First-principles data

Calculations on the (100) surface of Gd2ZrO5 (space group Cmcm) (ending in Gd2ZrO5 over Gd2ZrO5, from the bulk band edges) with HSE06 yield a conduction band minimum below the vacuum level of 0.83 eV.
Calculations on a V(Ba) center in monoclinic Ba2LaTaO6 (barium lanthanum tantalum oxide) (space group P21/c, #14) with HSE06 yield an ε(0/2-) − Ev of 1.02 eV and an Ec − ε(0/2-) of 4.08 eV.
Calculations on a dilute Al impurity in C15 TiCo2 with r²SCAN (remark: it replaces Ti) yield a solution energy referenced to the solute chemical potential at saturation of 0.48 eV and a volume change ΔV of -1.8 Å³ per solute atom.
Calculations on a vanadium-on-Nb substitution in monoclinic Sr2NbN3 (strontium niobium nitride) (space group C2/c, #15) with r2SCAN with HSE06 band edges (remark: further charges may be stable) yield an unpaired electron count at charge +4 of 0.00, an unpaired electron count at charge +1 of 1, an unpaired electron count at charge 0 of 0.00 and an unpaired electron count at charge -1 of 1.
With r2SCAN+rVV10 with HSE06 band edges, we obtain for a F(Se) center in tetragonal MgHgCd2Se4 (magnesium mercury cadmium selenide) (space group I-42m, #121) (growth conditions most conducive to defect formation) a defect formation energy with EF halfway between the VBM and CBM of 1.67 eV.
Calculations on a H(i) center in triclinic ordered Hf0.5Zr0.5O2 (space group P-1, #2) with r2SCAN with HSE06 band edges yield an ε(+/-) − Ev of 3.89 eV and an Ec − ε(+/-) of 1.49 eV.
Calculations on O hopping between interstitial positions in wurtzite aluminum nitride (charge state 0) with HSE06 yield a migration barrier for 3D diffusion of 2.10 eV.
With r²SCAN, we obtain for a (100)-oriented surface of orthorhombic Ca3MgPd3 intermetallic (space group Cmcm, #63) (Ca3MgPd3 termination above Ca3MgPd3) a work function Φ of 3.19 eV.
With r²SCAN, we obtain for the (100) surface of Co2HfAl (space group Fm-3m) (ending in HfAl over 2 Co and, on the other side, ending in 2 Co over HfAl) a mean surface energy γ of 2.75 J/m² and a directionally averaged mean tensile surface stress f of 3.1 N/m.
With HSE06, we obtain for Si on Al's site in GaAlSb2 (space group P-4m2) an Ec − ε(+/0) of 0.01 eV.
With r²SCAN, we obtain for a randomly mixed alloy of Fe0.25Rh0.75Ga3 (space group P42/mnm, #136) a mixing energy of -6.4 meV per atom, an interaction parameter Ω of -0.136 eV per shared site, a total spin moment per atom of 0.06 μ_B/atom, a density ρ of 7.38 g/cm^3 and a volume in excess of the Vegard's law prediction of 0.4 %.
Calculations on a V(Cd)⁰ center in tetragonal Cu2CdO4 (copper cadmium oxide) (space group I41/a, #88) (in the cadmium-rich limit) with r²SCAN yield a formation energy before geometry optimization of 6.56 eV and a net moment change of 2 Bohr magnetons.
Calculations on an Ag(i) center in tetragonal CsAgO (cesium silver oxide) (space group I4/mmm, #139) with r2SCAN+rVV10 with HSE06 band edges yield an ε(+/0) − Ev of 0.70 eV, an Ec − ε(+/0) of 2.05 eV, an ε(0/-) − Ev of 1.99 eV and an Ec − ε(0/-) of 0.76 eV.
With HSE06, we obtain for a randomly mixed alloy of AlSbAs (As fraction 0.255) (space group F-43m, #216) a theoretical band gap including spin-orbit coupling of 1.56 eV, a theoretical minimum direct band gap over the sampled k-points of 3.00 eV and a theoretical band-gap bowing of 0.67 eV.
With r²SCAN, we obtain for a (101)-oriented surface of tetragonal BaMg12 intermetallic (space group I4/mmm, #139) (BaMg4 termination above Mg) a work function Φ of 3.20 eV.
With r2SCAN with HSE06 band edges, we obtain for an Al(Ti) center in triclinic ordered Hf0.5Ti0.5O2 (space group P-1, #2) a PL band width W(300 K) for electron capture by the 0 state of 0.66 eV.
Calculations on an O(As) center in cubic Na8GeAs4 (space group Fd-3m, #227) with HSE06 yield an ε(+/0) − Ev of 0.68 eV and an Ec − ε(+/0) of 0.02 eV.
With r²SCAN, we obtain for the orthorhombic SrCaZnAsP (010) surface (space group Cmc21, #36) (Sr termination above As) a lowest empty surface level below the bottom of the conduction band of 0.10 eV and an isotropic surface stress f (tensile positive) of 0.5 N/m.
Calculations on a (110)-oriented surface of tetragonal Cu2MgSnTe4 (copper magnesium tin telluride) (space group P-42m, #111) (Cu2Te2 termination above MgSnTe2) with r2SCAN+rVV10 yield a work function Φ of 5.33 eV.
Calculations on a C(O) center in monoclinic Hf3O3N2 (space group Cm, #8) (Wyckoff site 2a, x = 0.17, y = 0, z = 0.87) with HSE06 (remark: further charges may be stable) yield an ε(4+/3+) − Ev of 0.90 eV, an Ec − ε(4+/3+) of 3.52 eV, an ε(3+/2+) − Ev of 0.98 eV, an Ec − ε(3+/2+) of 3.45 eV, an ε(2+/2-) − Ev of 1.80 eV and an Ec − ε(2+/2-) of 2.62 eV.
With HSE06, we obtain for a (001)-oriented surface of monoclinic BaP2 (barium phosphide) (space group P21/c, #14) (P termination above Ba and P, from the bulk band edges) a conduction band minimum below the vacuum level of 2.77 eV.
With r²SCAN, we obtain for a (10-11)-oriented surface of trigonal SrZnPdF6 (strontium zinc palladium fluoride) (space group P312, #149) (F termination above F and Zn, from the bulk band edges) a conduction band minimum below the vacuum level of 4.63 eV.
Calculations on the orthorhombic MgAlON (110) surface (space group Pca21, #29) (AlN termination above MgO, from the bulk band edges) with HSE06 yield an ionization energy of 6.10 eV.
With r²SCAN, we obtain for the pyrite copper ditelluride (210) surface (2 Te termination above Cu) a work function Φ of 5.06 eV.
Calculations on a neutral Sb vacancy in Ca2MnSbO6 (space group P21/m) (Sb-rich) with r2SCAN+U yield an E_f of 6.42 eV.
Calculations on the triclinic C4H14Br4N2Pb (-111) surface (space group P-1, #2) (Br termination above HBr, from the bulk band edges) with HSE06 yield an ionization energy of 6.28 eV.
With r²SCAN, we obtain for a (110)-oriented surface of orthorhombic Bi3PtO7 (bismuth platinum oxide) (space group C2221, #20) (2 Bi termination above 2 O) an isotropic surface stress f (tensile positive) of 1.1 N/m.
With r2SCAN with HSE06 band edges, we obtain for Ag vacancy in AgZn2InS4 (space group I-42m) (in the growth that favours it most) a defect formation energy with EF halfway between the VBM and CBM of 0.43 eV.
With r2SCAN with HSE06 band edges, we obtain for a Mg(Y) center in B-type yttria (Wyckoff 4i, at 0.47 0 0.19 in direct coordinates) a ZPL of the conduction-band-to-defect transition (initial charge state 0) of 4.59 eV, a relaxation energy for electron capture in charge state 0 of 1.36 eV, an avg. phonon energy (e⁻ capture at q = 0) of 53 meV, a lower bound on the HR factor for electron capture at charge 0 of 25.8, a classical barrier height Eb for radiationless electron capture at defect charge 0 of 1.91 eV and a free-to-bound emission peak (radiative electron capture, initial q = 0) of 3.23 eV.
With HSE06, we obtain for a (010)-oriented surface of triclinic Sr3Ga3N5 (strontium gallium nitride) (space group P-1, #2) (N termination above Sr, from the bulk band edges) a conduction band minimum below the vacuum level of 1.23 eV.
Calculations on monoclinic Cu2ZnSiTe3S (space group Cm, #8) with r2SCAN with HSE06 band edges yield a p-type pinning energy E_pin(p) − E_VBM of -0.16 eV and an n-type Fermi-level limit below the conduction band edge of 0.78 eV.
With r²SCAN, we obtain for the S(O)-C(O) complex in low quartz (silicon dioxide) (remark: the host may rearrange around C_O–S_O(+2)) a pair binding energy for C(O)²⁺ + S(O)⁰ → (C(O)-S(O))²⁺ (isolated defects minus complex) of 2.24 eV.